Computed values

BaInCrF6 (No. 156), In-site Cd, 1 in 6 by HSE06 -> calculated energy of the lowest unoccupied state relative to the highest occupied state 1.711 eV, cell spin magnetic moment 19 Bohr magnetons, largest local magnetic moment (spin contribution) 2.574 Bohr magnetons
wurtzite gallium monophosphide, Ga-site Fe, 1 in 18 by HSE06 -> calculated energy of the lowest unoccupied state relative to the highest occupied state 1.041 eV, cell spin magnetic moment 4.999 Bohr magnetons, largest local magnetic moment (spin contribution) 3.747 Bohr magnetons
InAl5AsSb5 (No. 156), Al-site Cd (site 1 of 5), 1 in 20 by HSE06 -> calculated energy of the lowest unoccupied state relative to the highest occupied state 0.000 eV
PbSn3Te4 (No. 65), Te-site Sb (next to 2 Pb and 4 Sn), 1 in 16 by HSE06 -> calculated energy of the lowest unoccupied state relative to the highest occupied state 0.000 eV
RaCo2F6 (No. 162) by HSEsol -> calculated energy of the lowest unoccupied state relative to the highest occupied state 4.799 eV, largest local magnetic moment (spin contribution) 2.773 Bohr magnetons
Tl2ZrBr6 (No. 148), Zr-site Nb, 1 in 4 by HSE06 -> calculated energy of the lowest unoccupied state relative to the highest occupied state 1.577 eV, cell spin magnetic moment 1 Bohr magnetons, largest local magnetic moment (spin contribution) 0.773 Bohr magnetons
Hg2SeTe (No. 160), Hg-site Li (site 1 of 8), 12.5% Li by AM05 -> calculated energy of the lowest unoccupied state relative to the highest occupied state 0.000 eV
InGaPAs (No. 25), P-site S (next to 2 Ga and 2 In), 1 in 8 by LDA -> calculated energy of the lowest unoccupied state relative to the highest occupied state 0.000 eV